formula; symmetry; system; theory; result
TiAl3-type Pd3In; -; Pt substituting for In, 1 of 8 replaced; r²SCAN+rVV10; average DOS within approximately ±0.4 eV of the Fermi level 0.691 states/eV per atom
Zr2Co2Al; P4/mbm; neutral Co-on-Al antisite, 30-atom cell; r²SCAN; "average DOS within approximately ±0.4 eV of the Fermi level 0.728 states/eV per atom; spin polarization P close to the Fermi level -11.35 %; net spin magnetic moment per cell 9.335 μ_B; largest local spin magnetic moment μ_spin 1.617 μ_B"